* hexagonal ordered Mo0.5W0.5Te2 [P-6m2]: rVV10 electron effective mass m* 0.50 mₑ